MACE-MPA-0 (machine-learned potential) gives trigonal Co₃Ag₃Cu₃In₂Pd [P3m1] a mean atomic volume of 16.7 Å³ per atom.

revPBE+D3(BJ) gives a sheet of GaS [R-3m] (3 layers) an E_vac − E_CBM of 3.72 eV.

r²SCAN predicts that Na substituting for Ca in Ca2AuAs [Immm] (under -3% of biaxial strain in the (110) plane (on the ordered crystal's own axes), 25% Na) has a theoretical highest occupied to lowest unoccupied eigenvalue gap of 0.000 eV.

PBE gives the (101) surface of LaMn2Si2 [I4/mmm] (7.5 Å film) a vacuum work function of 4.35 eV.

MACE-MPA-0 (machine-learned potential) predicts that Na2SnBi5 [I4/mmm] has a B_0 of 39 GPa.

MACE-MPA-0 (machine-learned potential) gives V_O× (site 1 of 4) in tetragonal Sr₂CaTa₃O₉ [P4/mmm] (30-atom simulation cell, with respect to the elemental phases) a defect formation enthalpy ΔH_f of 5.17 eV.

PBEsol predicts that Ga5BAs6 [P31m] has an alloy formation enthalpy from the P63mc parent compounds BAs and GaAs of 47.43 meV per atom.

PBEsol gives TaNbC [P3m1] a cell length a of 3.103 Å and a c lattice constant of 4.936 Å.